ZrSiSe (001) surface (P4/nmm), slab: large by DFT (r2SCAN) -> r²SCAN adsorption energy of CO -0.34 eV